DFT results

Within rev-vdW-DF2, RhCl₃ on Rh(111) with 9.9 preadsorbed O atoms per nm² (simulation cell of 1.01 nm² in the surface plane) (remark: the layer rearranges into a higher form than its reference, and a lower one may exist; the search may have missed a lower arrangement of the layer) is found to have a net Bader charge on the adsorbate of -0.11 e, a work function change on adsorption of 0.13 eV and a highest harmonic wavenumber of the adsorbate of 363 cm-1. TaBr₅ on the CH₃-modified Al₃Ta(110) slab (aluminum termination, initial CH₃ surface density 7.2 per nm²) (simulation cell of 1.4 nm² in the surface plane) was studied in rev-vdW-DF2 (remark: an adsorbed state may be short-lived; the layer has a lower arrangement that the search missed), where its net Bader charge on the adsorbate equals -0.06 e, its work function change on adsorption equals -0.10 eV and its highest harmonic wavenumber of the adsorbate equals 272 cm-1. CH₃* on cod-precovered Ru(0001) (1.3 cod/nm²) (1.59 nm² cell, cod: 1,5-cyclooctadiene) was studied in rev-vdW-DF2, where its net Bader charge on the adsorbate equals -0.33 e, its work function change on adsorption equals -0.14 eV and its highest harmonic wavenumber of the adsorbate equals 2722 cm-1. Within rev-vdW-DF2, Ru(CO)₂ on Al-terminated RuAl(100) with 16.7 O atoms per nm² preadsorbed (simulation cell of 1.07 nm² in the surface plane) (remark: the surface itself rearranges; the layer rearranges into a lower form than its reference; the layer has a lower arrangement that the search missed) is found to have a net Bader charge on the adsorbate of -0.52 e, a work function change on adsorption of -0.52 eV and a highest harmonic wavenumber of the adsorbate of 2038 cm-1. Within r²SCAN+rVV10, HCOOH/Pt(111), clean surface (coverage 0.94 × 10¹⁴ cm⁻², molecular state) is found to have a net Bader charge on the adsorbate of 0.06 e and a work function change on adsorption of -0.74 eV. SiH₄ on Si-terminated tetragonal MoSi₂(112) with 6.5 preadsorbed I atoms per nm² (simulation cell of 1.24 nm² in the surface plane) was studied in rev-vdW-DF2 (remark: the surface itself rearranges; the layer has a lower arrangement that the search missed), where its net Bader charge on the adsorbate equals -0.04 e, its work function change on adsorption equals -0.06 eV and its highest harmonic wavenumber of the adsorbate equals 2180 cm-1. AlH3(N(CH3)3) adsorbed on Al-terminated γ-TiAl(110) precovered with 17.5 Al per nm² (simulation cell of 1.37 nm² in the surface plane) was studied in rev-vdW-DF2, where its net Bader charge on the adsorbate equals -0.95 e, its work function change on adsorption equals -1.33 eV and its highest harmonic wavenumber of the adsorbate equals 3047 cm-1. Within rev-vdW-DF2, IrF adsorbed on Ir(111) precovered with 3.9 N per nm² (1.03 nm² cell) is found to have a net Bader charge on the adsorbate of -0.08 e, a work function change on adsorption of 0.37 eV and a highest harmonic wavenumber of the adsorbate of 626 cm-1. Within rev-vdW-DF2, SiH₃ adsorbed on Ni-terminated δ-Ni₂Si(100) (axes b < a < c) precovered with 5.7 Cl per nm² (simulation cell of 1.05 nm² in the surface plane) is found to have a net Bader charge on the adsorbate of 0.23 e, a work function change on adsorption of -0.25 eV and a highest harmonic wavenumber of the adsorbate of 2177 cm-1. Within rev-vdW-DF2, W(CH3)6 adsorbed on Si-terminated tetragonal WSi2(112) precovered with 18.5 W per nm² (1.24 nm² cell) (remark: an adsorbed state may be short-lived; it may split as it lands; the layer is metastable) is found to have a net Bader charge on the adsorbate of -1.37 e, a work function change on adsorption of -0.24 eV and a highest harmonic wavenumber of the adsorbate of 3061 cm-1. Within rev-vdW-DF2, adsorbed (CH₃)₃CNH₂ on Mo(110) with preadsorbed NH at 10.7 per nm² (simulation cell of 1.12 nm² in the surface plane) is found to have a net Bader charge on the adsorbate of 0.02 e, a work function change on adsorption of -0.40 eV and a highest harmonic wavenumber of the adsorbate of 3335 cm-1. Within r²SCAN+rVV10, pyridine adsorbed on α-cristobalite SiO2(101) with 4.9 Cl per nm² (coverage 0.61 × 10¹⁴ cm⁻², molecular state) is found to have a net Bader charge on the adsorbate of 0.01 e and a vacuum level shift on adsorption of -0.40 eV. HCl adsorbed on Si-terminated PtSi(011) (axes b < a < c) precovered with 10.1 F per nm² (1.58 nm² cell) was studied in rev-vdW-DF2 (remark: the surface itself rearranges; the layer rearranges into a lower form than its reference; an adsorbed state may be short-lived; the layer has a lower arrangement that the search missed; may include a further rebuilding of the surface), where its net Bader charge on the adsorbate equals 0.01 e, its work function change on adsorption equals 0.12 eV and its highest harmonic wavenumber of the adsorbate equals 2841 cm-1. NO adsorbed on the (0001) face of β-Si₃N₄ carrying 6.0 × 10¹⁴ cm⁻² OH and 6.0 × 10¹⁴ cm⁻² NH (coverage 0.67 × 10¹⁴ cm⁻², molecular state) was studied in r²SCAN+rVV10 (remark: the surface is metastable, as it has a lower form), where its net Bader charge on the adsorbate equals -0.01 e, its vacuum level shift on adsorption equals -0.05 eV and its magnitude of the adsorbate's Hirshfeld spin moment equals 0.96 μB. Within r²SCAN+rVV10, hexafluorobutadiene adsorbed on GaN(0001), with NH2 on three in four of the top Ga atoms and NH3 on the rest (coverage 0.95 × 10¹⁴ cm⁻², molecular state) (remark: the slab has an unscreened polarization field; at best metastable, as a reacted form is lower in r2SCAN+rVV10) is found to have a net Bader charge on the adsorbate of -0.05 e and a vacuum level shift on adsorption of 0.06 eV. Ni(PF₃) adsorbate on Ni₂Al₃(10-11), Al-terminated was studied in rev-vdW-DF2, where its net Bader charge on the adsorbate equals -1.96 e, its work function change on adsorption (one adsorbate per 1.21 nm²) equals 0.71 eV and its highest harmonic wavenumber of the adsorbate equals 811 cm-1. Within rev-vdW-DF2, Co(PF₃)₄ on Si-terminated CoSi₂(111) with 6.1 preadsorbed Si atoms per nm² (simulation cell of 1.49 nm² in the surface plane) (remark: the surface itself rearranges) is found to have a net Bader charge on the adsorbate of -0.24 e, a work function change on adsorption of -0.12 eV and a highest harmonic wavenumber of the adsorbate of 881 cm-1. Within r²SCAN+rVV10, SiH(NMe2)3 adsorbed on hydroxylated bixbyite In2O3(111), with 3.4 bridging OH per nm² (coverage 0.56 × 10¹⁴ cm⁻², molecular state) (remark: at best metastable, as a reacted form is lower in r2SCAN+rVV10) is found to have a net Bader charge on the adsorbate of 0.09 e and a vacuum level shift on adsorption of -0.43 eV. Within r²SCAN+rVV10, N₂H₄ on amorphous HfO₂ bearing 6.7 nm⁻² F (coverage 0.84 × 10¹⁴ cm⁻², molecular state) (remark: one small patch, and a learned potential made the glass; the surface is metastable, as it has a lower form; a bond of the surface opens) is found to have a net Bader charge on the adsorbate of 0.17 e and a vacuum level shift on adsorption of -0.86 eV. atomic N adsorbed on Al/Cu-terminated η2-CuAl(001) (axes b < c < a) was studied in rev-vdW-DF2, where its net Bader charge on the adsorbate equals -1.95 e, its work function change on adsorption (one adsorbate per 1.23 nm²) equals 0.12 eV and its highest harmonic wavenumber of the adsorbate equals 725 cm-1. SiH₂CH₃ on the Si-terminated TiSi₂(111) slab (Strukturbericht C54, initial F adatom density 15.4 per nm²) (simulation cell of 1.36 nm² in the surface plane) was studied in rev-vdW-DF2 (remark: the surface itself rearranges; the layer rearranges into a lower form than its reference; the layer has a lower arrangement that the search missed; may include a further rebuilding of the surface), where its net Bader charge on the adsorbate equals 0.43 e and its highest harmonic wavenumber of the adsorbate equals 3046 cm-1. Ti(NMe2)4 adsorbed on bare Cu2O(111) (coverage 0.81 × 10¹⁴ cm⁻², molecular state) was studied in r²SCAN+rVV10 (remark: partly dissociated, with a bond stretched by over 18%), where its net Bader charge on the adsorbate equals 0.17 e and its vacuum level shift on adsorption equals -1.15 eV. Within r²SCAN+rVV10, SiMe2(NMe2)2 adsorbed on fluorinated anatase TiO2(101), with 5.2 terminal F and 5.2 bridging F per nm² (coverage 0.86 × 10¹⁴ cm⁻², molecular state) (remark: the gap nearly closes, so it's sensitive to the cell and method) is found to have a net Bader charge on the adsorbate of 0.68 e, a vacuum level shift on adsorption of -2.19 eV and a magnitude of the adsorbate's Hirshfeld spin moment of 0.63 μB. Ru/Si-terminated CsCl-type RuSi(110) precovered with 14.4 Si per nm², with SiH₂I adsorbed (simulation cell of 0.97 nm² in the surface plane) was studied in rev-vdW-DF2 (remark: the surface itself rearranges), where its net Bader charge on the adsorbate equals -0.14 e, its work function change on adsorption equals 0.30 eV and its highest harmonic wavenumber of the adsorbate equals 2137 cm-1. Within r²SCAN+rVV10, tetrakis(dimethylamino)hafnium on a pristine TiC(100) surface (coverage 0.82 × 10¹⁴ cm⁻², molecular state) is found to have a net Bader charge on the adsorbate of -0.11 e and a work function change on adsorption of -0.82 eV. Within rev-vdW-DF2, Zr(CH3)Cl3 adsorbed on Al-terminated D023-ZrAl3(110) is found to have a net Bader charge on the adsorbate of -1.52 e, a work function change on adsorption (one adsorbate per 1.47 nm²) of 0.01 eV and a highest harmonic wavenumber of the adsorbate of 3004 cm-1. Within rev-vdW-DF2, Al(CH₃)₂Cl(ads) on (Al,Co)-terminated CoAl(110) with PF₃(ads) already present at 3.3 nm⁻² (simulation cell of 0.91 nm² in the surface plane) (remark: an adsorbate has partly split) is found to have a net Bader charge on the adsorbate of 0.03 e, a work function change on adsorption of -0.18 eV and a highest harmonic wavenumber of the adsorbate of 3047 cm-1. Within rev-vdW-DF2, the Al(CH₃)₂Cl adsorbate on the NiAl(110) slab with mixed Al–Ni termination and a pre-existing Cl adlayer of 7.5 atoms/nm² (simulation cell of 0.94 nm² in the surface plane) (remark: the layer rearranges into a higher form than its reference, and a lower one may exist; an adsorbed state may be short-lived) is found to have a net Bader charge on the adsorbate of -0.15 e, a work function change on adsorption of 0.41 eV and a highest harmonic wavenumber of the adsorbate of 3097 cm-1. Within r²SCAN+rVV10, the O₃/InAs(110) adsorption system with a bare substrate (coverage 0.64 × 10¹⁴ cm⁻², molecular state) (remark: at best metastable, as a reacted form is lower in r2SCAN+rVV10; a bond of the surface opens) is found to have a net Bader charge on the adsorbate of -1.38 e and a vacuum level shift on adsorption of 0.16 eV. SiH2I2 adsorbed on Si-terminated Mo3Si(110) precovered with 7.4 Br per nm² (1.35 nm² cell) was studied in rev-vdW-DF2, where its net Bader charge on the adsorbate equals 0.01 e, its work function change on adsorption equals 0.09 eV and its highest harmonic wavenumber of the adsorbate equals 2204 cm-1. Within r²SCAN+rVV10, trimethylchlorosilane (TMCS) adsorbed on clean Au(111) (coverage 0.86 × 10¹⁴ cm⁻², molecular state) (remark: the real surface's reconstruction is left out) is found to have a net Bader charge on the adsorbate of 0.02 e and a work function change on adsorption of -0.73 eV. Within rev-vdW-DF2, Ni(CH₂CHCH₂)₂ on Si-terminated NiSi₂(111) with 15.6 preadsorbed Si atoms per nm² (simulation cell of 1.15 nm² in the surface plane) is found to have a net Bader charge on the adsorbate of -1.34 e, a work function change on adsorption of -0.74 eV and a highest harmonic wavenumber of the adsorbate of 3108 cm-1.